SevenNet-l3i5 (machine-learned potential) run on SrMg₂Sb₂ (No. 164) finished: E_f = -0.74 eV atom⁻¹
hybrid DFT (HSE06) run on LaPrCl₆ (No. 174), +2.4% biaxial strain in the (0001) plane finished: largest atomic spin magnetic moment = 1.905 μB